{"formula": "short-circuited capacitor of orthorhombic Pca2_1 Hf₀.₅Zr₀.₅O₂(001) with NbN(001) electrodes", "case": "8 cation layers, ordered alloy, rock-salt NbN strained to match the film, abrupt interfaces, single domain, polarization referenced to cubic fluorite", "xc": "PBEsol with a finer k-mesh on r²SCAN+rVV10 geometries", "remark": "the same calculation in r2SCAN+rVV10 missed its lab check; the electrode is strained by up to 6.6%; includes any change in the interface's bonding", "change in the electron barrier on polarization switching (pointing away from the electrode minus toward it) [eV]": 0.73}
{"formula": "uncovered (111) face of rhodium", "case": "surface Rh atom (bonded to 9 Rh, and to Al of the adsorbate; level with the adsorbate-free surface's top heavy atom) beside intact adsorbed AlHMe2, θ = 1.01 nm⁻²", "xc": "r²SCAN on r²SCAN+rVV10 geometries", "remark": "at best metastable, as a reacted form is lower", "Bader charge of Rh (ground state) [e]": -0.42, "Bader charge of Rh (with the core hole, counting its charge) [e]": -0.46}
{"formula": "brookite TiO2", "case": "cell relaxed at zero pressure", "xc": "DFT-PBEsol", "remark": "the same calculation in r2SCAN+rVV10 missed its lab check; these methods wrongly put other TiO2 phases below rutile; the brookite cell's phonons weren't tested", "energy relative to the rutile phase [meV per formula unit]": -41.3}
{"formula": "TiN(111), with a full layer of O in the places of the next N, and H on one O in three", "case": "reaction O-H* + Zr(NMe2)4 → O-Zr(NMe2)3* + HNMe2 (Zr(NMe2)4 = tetrakis(dimethylamido)zirconium), 0.93 nm² cell, gas at 10 Pa", "xc": "transition-state theory on r²SCAN+rVV10", "remark": "this method missed its lab check on sticking probabilities; a lower, reacted state exists; from a constrained structure, not a true saddle; with estimated vibrations", "log10 of the reaction probability per collision (250 °C)": 0.0}
{"formula": "Au", "sg": "#225", "case": "exchange of a solute Si atom with a neighboring Au vacancy, migration path of 2.92 Å, initial-to-final site vector (0, 0.5, 0.5) in crystal coordinates", "xc": "r²SCAN + a wind-force scattering model", "remark": "this method missed its lab check; another atom leaves its site on the way", "electron-wind coefficient K, the wind's effective charge times the resistivity (negative if pushed along the electron flow) (current along the jump) [μΩ cm]": -249}
{"formula": "Lu₂Cu₂In", "sg": "#127", "case": "relaxed using the r2SCAN functional", "xc": "LAK + Boltzmann transport with a constant relaxation time", "remark": "the same calculation in r2SCAN missed its lab check on Hall coefficients for a constant mean free path; so anisotropic that a polycrystal's value can lie far from the mean", "ordinary weak-field Hall coefficient at 295 K (negative if electron-like) (field along a) [×10⁻¹⁰ m³/C]": 2.66, "ordinary weak-field Hall coefficient at 295 K (negative if electron-like) (field along c) [×10⁻¹⁰ m³/C]": 2.53, "ordinary weak-field Hall coefficient at 295 K (negative if electron-like) (averaged over directions) [×10⁻¹⁰ m³/C]": 2.61}
{"formula": "gas-phase dissociative ionization e⁻ + GaMe2(iPr) → GaMe2⁺ + iPr + 2 e⁻", "xc": "r²SCAN-D4//ωB97X-D3(BJ)", "remark": "not checked against measurements", "thermochemical threshold energy at 0 K [eV]": 8.53}
{"formula": "bixbyite In₂O₃", "case": "Ca(In) center, In site with C2 symmetry, charge state -1, free-carrier scattering neglected, defect concentration 1 × 10²⁰ cm⁻³", "xc": "r²SCAN + T-matrix and Boltzmann transport", "remark": "this method missed its lab check on dopants that give free carriers; the defect's scattering is probably a little low", "mean phonon-defect scattering rate (0.5 THz) [ns⁻¹]": 0.010, "mean phonon-defect scattering rate (1 THz) [ns⁻¹]": 0.15, "mean phonon-defect scattering rate (1.5 THz) [ns⁻¹]": 0.69, "mean phonon-defect scattering rate (2 THz) [ns⁻¹]": 2.1, "mean phonon-defect scattering rate (3 THz) [ns⁻¹]": 7.7, "mean phonon-defect scattering rate (4 THz) [ns⁻¹]": 30}